Simulation summary

Cu2 Ni1 Zn3 (10-10) surface (space group P-3m1, No. 164), thickness t = 3.5 Å
functional: DFT-PBEsol
work function: 4.00 eV

Mo1 Ni1 Ti4 (space group P4/mmm, No. 123)
functional: DFT-PBEsol
mean atomic volume: 14.9 A^3/atom

Al2 Ga1 N3, film, in (010) orientation,, thickness ≈ 14 Å, indexed as {110} in the underlying cubic cell
functional: DFT-r2SCAN
calculated direct band gap: 2.946 eV

ScAlO3 perovskite, oxygen-site carbon (site 1 of 2), with 8.33% carbon
functional: DFT-r2SCAN
M_tot per cell: 2 μ_B

Pd1 Si2 Y3 Zn3 (10-10) surface (space group P-62m, No. 189), thickness t = 17.6 Å
functional: DFT-HSE06
remark: doubtful: it includes the strain energy of another functional's geometry
γ_surf: 1.50 J/m^2

Fe2 Ga1 Si1 (space group P4/mmm, No. 123), iron-site aluminum, 1/16 substitution
functional: DFT-PBEsol
substitution energy E_sub: 1.30 eV

Cr1 Cu1 In1 S4 (space group Imma, No. 74), neutral indium vacancy defect, 28-atom host supercell
functional: DFT-r2SCAN
mean density of states in a window of roughly ±0.4 eV centred on EF: 0.488 states/eV per atom
near-EF spin polarization: 40.01 %
M_tot per cell: 5.304 μ_B
largest atomic spin magnetic moment: 2.675 μ_B

Ag1 Ir1 Ru6 (space group P4/mmm, No. 123), neutral iridium on the silver site, 32-atom supercell, referenced to the pure elements
functional: DFT-PBEsol
formation energy E_f: -2.23 eV

Ag2 In2 Sn1 (101) surface (space group P4/mbm, No. 127), thickness t = 6.1 Å
functional: PET-MAD-S 1.6 (machine-learned potential)
γ_surf: 0.48 J/m^2

Al2 Ru1 (space group Fddd, No. 70)
functional: DFT-r2SCAN
mean atomic volume: 13.7 A^3/atom

Ag5 Au1 Y6 (001) surface (space group P2/m, No. 10), thickness t = 22.8 Å
functional: DFT-HSE06
calculated band gap: 0.00 eV

Eu4Zn7CuGa8 (space group I-42m)
functional: DFT-r2SCAN
remark: not the ground state
enthalpy of formation: -0.45 eV per atom

Mo1 Pd2 (100) surface (space group Cmcm, No. 63), thickness t = 12.3 Å
functional: DFT-r2SCAN
mean density of states in a window of roughly ±0.2 eV centred on EF: 0.931 states/eV per atom

2H-YCuO2, copper-site tungsten, 1/8 substitution
functional: DFT-HSE06
remark: doubtful: the run may have ended in a false, metastable or unconverged electronic or spin state
calculated maximum gap around the Fermi energy: 0.683 eV
calculated E_LUMO − E_HOMO: 0.000 eV
experiment: undoped YCuO2 (phase not stated): optical gap = 3.5 eV

Ag1 In1 Sn3 (space group C2/m, No. 12)
functional: DFT-HSE06
remark: doubtful: it includes the strain energy of another functional's geometry
enthalpy of formation: 0.12 eV per atom

Al1 Cu5 Ni2 Pt2 (100) surface (space group C2, No. 5), thickness t = 8.4 Å
functional: r²SCAN+rVV10
work function: 5.04 eV

Al1 Fe1 (001) surface (space group Imma, No. 74), thickness t = 8.2 Å
functional: DFT-r2SCAN
average nearest-neighbour interatomic distance: 2.470 Å
film thickness (nucleus to nucleus): 6.370 Å
shortest interatomic distance d_min: 2.383 Å

Cr5Al8 (space group R3m)
functional: PBEsol+DMFT
max. long-lived d moment (PM state): 1.023 μ_B
largest unscreened (instantaneous) d-shell local moment: 2.250 μ_B

Hf3ZrMn2 (space group P4/mmm)
functional: DFT-PBEsol
length of lattice vector a: 3.150 Å
unit-cell parameter c: 10.50 Å

Ag1 Sr4 (space group Fmmm, No. 69)
functional: DFT-PBEsol
calculated band gap: 0.00 eV

B2 NiMn, manganese-site zinc, with 12.5% zinc
functional: DFT-r2SCAN
mean density of states in a window of roughly ±0.4 eV centred on EF: 0.457 states/eV per atom
near-EF spin polarization: -35.40 %
M_tot per cell: 32.98 μ_B
largest atomic spin magnetic moment: 3.754 μ_B

Hf1 S6 Se2 Zr3 (space group P1, No. 1), neutral sulfur vacancy defect (site 3 of 6), 24-atom host supercell
functional: r²SCAN+D3(BJ)
average outward displacement of the defect's nearest neighbors: 0.073 Å
largest displacement of a host atom: 0.127 Å

Co1 In1 Sc3 (space group P63/mmc, No. 194)
functional: DFT-PBEsol
bulk modulus B0: 71 GPa

Au1 In2 La3 Mg3 (10-10) surface (space group P-62m, No. 189), thickness t = 6.6 Å
functional: HSE03
remark: doubtful
mean density of states in a window of roughly ±0.2 eV centred on EF: 1.040 states/eV per atom